{"compound": "N5 Zr4", "space_group": "C2/m", "method": "r2SCAN meta-GGA", "ρλ product along the least favorable axis [×10⁻¹⁶ Ω m²]": 51.7}
{"compound": "Ru3 Ti5", "space_group": "P4/mmm", "method": "r2SCAN meta-GGA", "ρλ product along the least favorable axis [×10⁻¹⁶ Ω m²]": 47.1}
{"compound": "Ba1 In12 Ir6", "space_group": "R3̄m", "method": "r2SCAN meta-GGA", "ρλ product along the least favorable axis [×10⁻¹⁶ Ω m²]": 28.9}
{"compound": "Rh5 Ti1 Zr2", "space_group": "Pbam", "method": "r2SCAN meta-GGA", "ρλ product along the least favorable axis [×10⁻¹⁶ Ω m²]": 23.7}
{"compound": "In3 Pt1 Rh2", "space_group": "P3̄m1", "method": "r2SCAN meta-GGA", "ρλ product along the least favorable axis [×10⁻¹⁶ Ω m²]": 15.4}
{"compound": "C1 In2 La4", "space_group": "I4₁/amd", "method": "r2SCAN meta-GGA", "ρλ product along the least favorable axis [×10⁻¹⁶ Ω m²]": 45.9}
{"compound": "Pd1 Rh2 Te6", "space_group": "C2/m", "method": "r²SCAN+rVV10", "ρλ product along the least favorable axis [×10⁻¹⁶ Ω m²]": 37.0}
{"compound": "Co1 Sb1 Sn6", "space_group": "C2/m", "method": "r2SCAN meta-GGA", "ρλ product along the least favorable axis [×10⁻¹⁶ Ω m²]": 45.9}